Computed values

| compound | symmetry | theory | CIELAB lightness L* | CIELAB a* | b* | chroma C* |
|---|---|---|---|---|---|---|
| Ni12GeSi3 | P4/mmm | r2SCAN | 86 | -2 | 6 | 7 |
| Mg4PdZn2 | R-3m | r2SCAN | 85 | 0.00 | -2 | 2 |